Task: estimate the r2SCAN+rVV10 result for K2Ba2USe6 [C2/m].
Answer: formation energy from the elements -1.7 eV atom⁻¹

Q: What does r²SCAN give for Li2SrSnO4 [I-42m]?
A: The formation energy from the elements is -2.3 eV atom⁻¹.

Task: estimate the r²SCAN result for Ba2Mg2Ag [C2/c].
Answer: formation energy from the elements -0.1 eV atom⁻¹

Task: estimate the r²SCAN result for Ca2Ag3Ge2 [C2/m].
Answer: formation energy from the elements -0.3 eV atom⁻¹

Q: What does r²SCAN give for Ag3Zn4 [Immm]?
A: The formation energy from the elements is 0.0 eV atom⁻¹.

Q: What does r2SCAN+rVV10 give for SrTeS3 [Pna21]?
A: The formation energy from the elements is -1.0 eV atom⁻¹.

Q: What does r²SCAN give for V3Pd2Pt3 [Immm]?
A: The formation energy from the elements is -0.5 eV atom⁻¹.

Task: estimate the r2SCAN+rVV10 result for LuGeTe3 [P-31m].
Answer: formation energy from the elements -0.8 eV atom⁻¹

Task: estimate the r²SCAN result for MnFe3 [Pmm2].
Answer: formation energy from the elements 0.2 eV atom⁻¹

Task: estimate the r²SCAN result for Fe2Ni8Sn [C2/m].
Answer: formation energy from the elements -0.1 eV atom⁻¹

Q: What does r²SCAN give for Gd2RuAl3 [P63/mmc]?
A: The formation energy from the elements is -0.6 eV atom⁻¹.

Q: What does r²SCAN give for MoPt4Cu [C2/m]?
A: The formation energy from the elements is -0.2 eV atom⁻¹.

Q: What does r2SCAN+rVV10 give for BOF [Cm]?
A: The formation energy from the elements is -2.7 eV atom⁻¹.
When B3O3F3 (phase not stated) is measured, the formation enthalpy is -2454 kJ/mol (298.15 K, solution calorimetry).

Task: estimate the r2SCAN+rVV10 result for C14H10Au2CuN6 [P21/c].
Answer: formation energy from the elements 0.1 eV atom⁻¹

Task: estimate the r²SCAN result for SmPtSi [I4_1md].
Answer: formation energy from the elements -1.3 eV atom⁻¹

Q: What does r2SCAN+rVV10 give for KTl3Sb2Se6 [C2/m]?
A: The formation energy from the elements is -0.5 eV atom⁻¹.

Q: What does r²SCAN give for La4Zr3O12 [P-1]?
A: The formation energy from the elements is -3.7 eV atom⁻¹.

Q: What does r²SCAN give for Zr4MnN2 [Cmcm]?
A: The formation energy from the elements is -1.1 eV atom⁻¹.

Task: estimate the r²SCAN result for Pd13In3 [Amm2].
Answer: formation energy from the elements -0.4 eV atom⁻¹

Q: What does r²SCAN give for ScCoRh2B [P4/mmm]?
A: The formation energy from the elements is -0.7 eV atom⁻¹.

Q: What does r2SCAN+rVV10 give for Pb3Se2S [Immm]?
A: The formation energy from the elements is -0.7 eV atom⁻¹.

Task: estimate the r²SCAN result for Y4Ag2InGa [R-3m].
Answer: formation energy from the elements -0.5 eV atom⁻¹

Task: estimate the r²SCAN result for Y2PdZn16 [R3m].
Answer: formation energy from the elements -0.3 eV atom⁻¹

Task: estimate the r²SCAN result for TlBiMg2O6 [R3].
Answer: formation energy from the elements -1.7 eV atom⁻¹

Q: What does r2SCAN+rVV10 give for Tl3In3GeBr8 [R-3m]?
A: The formation energy from the elements is -0.7 eV atom⁻¹.

Q: What does r2SCAN+rVV10 give for K3USn2Se6 [C2/m]?
A: The formation energy from the elements is -1.2 eV atom⁻¹.

Q: What does r²SCAN give for Ni9S10 [P-1]?
A: The formation energy from the elements is -0.4 eV atom⁻¹.

Task: estimate the r2SCAN+rVV10 result for Tl2BeGeTe4 [I-42m].
Answer: formation energy from the elements -0.3 eV atom⁻¹

Q: What does r²SCAN give for BaIrCuGa [R3m]?
A: The formation energy from the elements is -0.4 eV atom⁻¹.

Q: What does r²SCAN give for NbNiRhZn [F-43m]?
A: The formation energy from the elements is -0.3 eV atom⁻¹.

Task: estimate the r²SCAN result for Nd2MoTe4O14 [P-1].
Answer: formation energy from the elements -2.0 eV atom⁻¹

Q: What does r2SCAN+rVV10 give for CrNb2Se6 [P-1]?
A: The formation energy from the elements is -0.9 eV atom⁻¹.